First-principles data

Calculations on the (010) facet of GeSi<sub>4</sub>Sn (space group Imm2) (H-terminated 6.0 Å slab) with LDA yield an electron affinity of 3.20 eV.

Calculations on a (111)-cut slab of CdF<sub>2</sub> (ca. 10 Å thick, outermost fluorine exchanged for chlorine) with PBE yield an electron affinity of 5.29 eV.

Experiment gives TeZn (cubic, F-43m) an electron affinity of 3.5 eV. Calculations on the (11-20) facet of wurtzite TeZn (space group P6<sub>3</sub>mc) (4.4 Å thin film) with PBE yield an electron affinity of 2.95 eV.

In the lab, N4Si3 (amorphous) shows an electron affinity of 2.1 eV. Calculations on the (0001) facet of beta-N<sub>4</sub>Si<sub>3</sub> (7.3 Å thin film) with HSEsol yield an electron affinity of 3.44 eV.

Calculations on the (100) surface of Mg3Zn2O5 (space group C2/m) (8.7 Å film) with LDA yield an electron affinity of 4.07 eV.

With HSE06@PBE, we obtain for the (010) facet of ordered Cd<sub>0.25</sub>Hg<sub>0.5</sub>Zn<sub>0.25</sub>S (space group Cm) (6.2 Å thin film) an electron affinity of 4.25 eV.

With PBE, we obtain for the (11-20) facet of ordered Cd<sub>0.5</sub>Hg<sub>0.5</sub>S<sub>0.5</sub>Se<sub>0.5</sub> (space group R3m) (8.5 Å thin film) an electron affinity of 4.52 eV.

Calculations on the (100) facet of AsIn<sub>3</sub>PSb (space group Imm2) (6.5 Å thin film) with LAK yield an electron affinity of 4.38 eV.

Calculations on the (010) facet of ordered GeSe<sub>0.5</sub>Te<sub>0.5</sub> (space group Cm) (10.1 Å thin film) with LDA yield an electron affinity of 4.37 eV.

With vdW-DF2, we obtain for a free-standing 2D crystal of HSi<sub>3</sub> (Cl substituted for the outermost H atoms) an electron affinity of 4.66 eV.

Calculations on a free-standing 2D crystal of ordered MoS<sub>0.5</sub>Se<sub>1.5</sub> (space group P2/m) (layer number N = 1) with LDA (remark: doubtful) yield an electron affinity of 4.39 eV.

In the lab, SZn (phase not stated) shows an electron affinity of 3.9 eV (300 K). Calculations on the (11-20) facet of 15R-SZn (space group R3m) (7.7 Å thin film) with PBE yield an electron affinity of 3.62 eV.